rev-vdW-DF2 run on SiI₂ on Co/Si-terminated CoSi₂(110) (remark: an adsorbate has partly split) finished: shortest adsorbate-to-substrate I–Co bond distance = 2.60 angstrom, shortest bond between an Si atom of the adsorbate and an Si atom of the surface = 2.47 angstrom, shortest adsorbate-to-substrate Si–Co bond distance = 2.54 angstrom, longest I-Si bond length in the adsorbate = 3.06 angstrom
RPBE//r2SCAN+rVV10 run on hydroxylated (101) surface of α-cristobalite SiO₂, 4.9 OH nm⁻², all single silanols, reaction O-Hf(C5H5)(NMe2)2* + NH2 → O-Hf(C5H5)(NMe2)(NMeCH2)* + NH3 (hydrogen abstraction by a radical; following O-H* + HfCp(NMe2)3 → O-Hf(C5H5)(NMe2)2* + HNMe2; the grafted Hf is bonded to one O of the surface), 1.63 nm² cell (remark: not checked against measurements; depends on whether the radical takes a hydrogen bond) finished: transition-state energy relative to the adsorbed state = -0.02 eV, ETS − E(separated reactants) = 0.01 eV, reverse activation barrier measured from the adsorbed final state = 0.77 eV, energetic span of the reaction path, desorption included (largest rise from any state to a later one) = 0.02 eV
r2SCAN ΔSCF run on diamond cubic Si in Fd3̄m, no. 227, Au–O defect pair (Au_Si–Oᵢ), charge +1, atom: Si with 1 O at 1.63 Å, 2 Si at 2.33 Å and 1 Au at 2.42 Å, 1.6 Å from the defect (remark: such values missed their lab check; one k-point can split like atoms by about 0.3 eV; the frozen core may make Si's shifts 10 to 20% too large; less sure, as charge may have moved towards the hole) finished: binding-energy shift of the Si 2p photoemission peak from its position in the defect-free material = 1.00 eV, final-state relaxation contribution to the Si 2p BE shift from the perfect-lattice value = -0.02 eV
DFT (r2SCAN) run on low-density amorphous InGaZnO₄ (5.24 g/cm³), Ga atom (bonded to 5 O; 3.71 Å from the defect) at interstitial H (charge +1; as a hydroxyl; nearest metals In at 2.6 Å, Zn at 2.6 Å, Ga at 2.7 Å, In at 2.8 Å and Zn at 2.8 Å) (remark: not checked against measurements; a learned potential made the glass; without the cell's charged background, about 0.2 eV higher per unit of positive charge; with the core hole its sign may differ) finished: Ga 1s BE shift (initial state only) vs. mean Ga BE of the defect-free film = -0.56 eV, Ga 1s BE shift (initial state only, same atom, defective minus pristine) = 0.01 eV
r2SCAN+rVV10 run on (001)-oriented SrRuO₃/P4mm-PbTiO₃/SrRuO₃ heterostructure with RuO₂-terminated electrodes under short-circuit boundary conditions, 17 cation planes thick, ending in PbO, cubic perovskite SrRuO3 strained to fit the film, abrupt single-domain model, planes counted from the interface that the polarization points away from (remark: not checked against measurements) finished: local cation–anion polar displacement normal to the interface at cation plane 13 = 0.32 angstrom, local cation–anion polar displacement normal to the interface at cation plane 14 = 0.26 angstrom, local cation–anion polar displacement normal to the interface at cation plane 15 = 0.32 angstrom, local cation–anion polar displacement normal to the interface at cation plane 16 = 0.25 angstrom, local cation–anion polar displacement normal to the interface at cation plane 17 = 0.32 angstrom
hybrid DFT (HSE06) run on an O vacancy with added H near the interface of amorphous HfO2 on amorphous InGa3Zn2O8, 0.1 Å into the amorphous HfO2 from interface 2 (remark: one site in one model; not checked against measurements) finished: Eb(H) at constant q = +1 (vs. free H atom, Eb > 0 means bound) = 2.71 eV
scalar-relativistic CCSD(T) run on an isolated pair of neutral Ar and Ca atoms, lowest electronic state found, spin-unrestricted (remark: unlike r2SCAN's) finished: net number of unpaired spins at a separation of 0.2 Å = 0.00, net number of unpaired spins at a separation of 0.25 Å = 0.00
r2SCAN-D4//ωB97X-D3(BJ) run on gas-phase dissociative electron attachment e⁻ + HfEtCl → HfEt + Cl⁻ (remark: not checked against measurements; the spin-orbit correction may lower a closed shell slightly too much) finished: thermodynamic threshold (T = 0 K) = 1.83 eV
hybrid DFT (HSE06) run on Cl interstitial in amorphous Ga₂O₃, at a site where it rests at charge -1 as a chloride ion, with Cl bonded to Ga at 2.20 Å, Fermi level at the conduction band minimum, against ½Cl2 (remark: a learned potential made the glass; not checked against measurements; one site in one model) finished: E_form, charge state -1 = -1.51 eV
TASK on r2SCAN geometries run on 4H-SiC (P63mc) doped with tin to 1.0×10²¹ cm⁻³ (2.08% of the carbon sites), periodic array of neutral dopants, site beside 4 Si (hexagonal), at the undoped r2SCAN lattice, site symmetry 3m, no spin-orbit coupling (remark: not checked against measurements; another form is close in energy, and other methods may prefer it) finished: M_rms·V_cell for dopant scattering of electrons (q = 1.18 Å⁻¹, states 0.00 eV from Ec) = 68 eV Å³
r2SCAN-D4//ωB97X-D3(BJ) run on S⁻ production from gas-phase SF by electron attachment with F atom loss (remark: not checked against measurements) finished: thermodynamic threshold (T = 0 K) = 1.59 eV
rev-vdW-DF2 run on the reaction TaCl5* + Al* → TaCl4* + AlCl* on Al-terminated Al3Ta(110) (remark: a lower path, on which other bonds change too, may exist) finished: breaking Ta-Cl bond distance at the TS = 3.15 angstrom, TS Cl···Al distance (bond formation) = 2.68 angstrom, magnitude of the imaginary vibrational wavenumber at the saddle point, slab kept rigid = 81 cm^-1, Q_ads^TS (Bader, net) = -2.07 e, zero-point energy contribution to the forward activation barrier = -0.02 eV